compound & symmetry & system & theory & remark & weakest principal silicon-29 hyperfine coupling [MHz] & intermediate-magnitude principal value of the ²⁹Si hyperfine tensor [MHz] & ²⁹Si HF tensor principal value A_ii (largest in magnitude) [MHz] \\
\hline
4H-SiC & P6₃mc, No. 186 & (Cᵢ–Fᵢ) defect complex, 4H polytype, charge -2, spin 1/2, about Cs symmetry, nucleus: Si with 5 C at 1.90 to 1.93 Å, 1.93 Å from the atom with the most spin & hybrid DFT (HSE06) & the isotropic part lacks core polarization & 46.7 & 55.1 & 58.7 \\
Si & - & In_Si center, charge 0, spin 1/2, about Cs symmetry, nucleus: Si with 4 Si at 2.35 to 2.36 Å, 6.14 Å from the atom with the most spin, mean of 2 alike & hybrid DFT (HSE06) & the cell is far too small for this state; the isotropic part lacks core polarization & 1.22 & 1.45 & -9.05 \\
α-quartz SiO₂ & P3₂21, No. 154 & Nᵢ center, charge 0, spin 1/2, about C1 symmetry, nucleus: Si with 4 O at 1.61 Å, 3.73 Å from the atom with the most spin & hybrid DFT (HSE06) & the isotropic part lacks core polarization & -0.64 & -0.79 & -1.52 \\
β-Si₃N₄ & P6₃/m, No. 176 & (Si_N–Hᵢ) defect complex, charge +1, spin 1/2, on the N site with 3 Si at a mean 1.74 Å, about Cs symmetry, nucleus: Si with 1 H at 1.47 Å and 3 Si at 2.19 to 2.36 Å, part of the defect and with the most spin & hybrid DFT (HSE06) & this charge is never the stable one; the isotropic part lacks core polarization & -215 & -216 & -389 \\